Q: What does CHGNet 0.3.0 (machine-learned potential) give for monoclinic CuCrO₂ (cuprous chromite) (space group C2/m) (ε_biax = -0.5% in the (001) plane) (remark: doubtful)?
A: The energy relative to the unstrained cell is 0.296 meV/atom and the mean in-plane stress, positive in tension is -0.833 GPa.

Task: estimate the DFT (LDA) result for GaGe2InTe5 (space group P3m1).
Answer: density of states within about 0.2 eV of the Fermi level 0.360 states/eV per atom

Q: What does DFT (PBE) give for tetragonal TaSbO₅ (space group I4mm) (remark: doubtful)?
A: The hole mass (harmonic mean over directions) is 1.497 m_e.

Task: estimate the DFT (r2SCAN) result for tetragonal HfWO₅ (space group I4mm).
Answer: mean electron effective mass 0.48 m_e